Calculated properties

CaAsH [P2_1/m, monoclinic], lattice parameters set to SrAsH values | PBEsol+SOC | lowest zone-centre optic mode frequency (negative when imaginary) 68.69 cm⁻¹
Na2K4PAs [P-6m2, hexagonal] | HISS | lowest zone-centre optic mode frequency (negative when imaginary) 62.17 cm⁻¹
TeSe2 [C2/m, monoclinic], +2% [001] uniaxial strain, lateral dimensions fixed | r²SCAN+D3(BJ) | lowest zone-centre optic mode frequency (negative when imaginary) -81.72 cm⁻¹
Cd5MgTe6 [C222, orthorhombic] | SevenNet-l3i5 (machine-learned potential) | lowest zone-centre optic mode frequency (negative when imaginary) 28.21 cm⁻¹
CsCl2 [C2/m] | BEEF-vdW | lowest zone-centre optic mode frequency (negative when imaginary) 22.39 cm⁻¹
AgAl4 [R-3m] | EAM (force field) | lowest zone-centre optic mode frequency (negative when imaginary) 57.24 cm⁻¹
Ga3Ca2 [Immm, orthorhombic] | DFT-PBEsol | lowest zone-centre optic mode frequency (negative when imaginary) 32.66 cm⁻¹
Ga2CdS3Se [P1, triclinic] | DFT-PBEsol | lowest zone-centre optic mode frequency (negative when imaginary) 72.36 cm⁻¹ | direction-averaged optical dielectric constant 6.522 | mean long-wavelength refractive index 2.554
GeSi7 [Cm], -0.8% biaxial strain in the (001) plane | Tersoff (force field) | lowest zone-centre optic mode frequency (negative when imaginary) 141.7 cm⁻¹
SnSi3Ge4 [P3m1], at 1.5 GPa | DFT-r2SCAN | lowest zone-centre optic mode frequency (negative when imaginary) 48.02 cm⁻¹
Ta2CN [P3m1, trigonal], -2% equibiaxial strain in (0001) | DFT-PBEsol | lowest zone-centre optic mode frequency (negative when imaginary) 71.21 cm⁻¹
CuBiW2O8 [P1], -0.5% biaxial strain in the (001) plane | DFT-r2SCAN | lowest zone-centre optic mode frequency (negative when imaginary) 39.31 cm⁻¹ | direction-averaged optical dielectric constant 6.041 | mean long-wavelength refractive index 2.458
ZnYBC [P4/nmm, tetragonal] | DFT-HSE06 | lowest zone-centre optic mode frequency (negative when imaginary) 106.5 cm⁻¹
Zn7V [Fm-3m, cubic] | PET-OMat-S (machine-learned potential) | lowest zone-centre optic mode frequency (negative when imaginary) 20.62 cm⁻¹
orthorhombic copper germanate, under biaxial strain of +1% in the (001) plane, other dimensions fixed | r²SCAN+D3(BJ) (remark: not the ground state) | lowest zone-centre optic mode frequency (negative when imaginary) 47.31 cm⁻¹
NiCuBa2O4 [C2/m, monoclinic], -3% equibiaxial strain in (001) | DFT-r2SCAN | lowest zone-centre optic mode frequency (negative when imaginary) 41.53 cm⁻¹